Calculated properties

- AuRuV2O7 (space group C2): optB88-vdW maximum local spin moment 0.746 Bohr magnetons
- Ce2Zn17 (space group R-3m): r2SCAN maximum local spin moment 0.842 Bohr magnetons
- KNiCrF6 (space group Imma): r2SCAN maximum local spin moment 2.860 Bohr magnetons
- CaVS3 (space group P4mm), spins alternating (100) planes: LDA maximum local spin moment 0.000 Bohr magnetons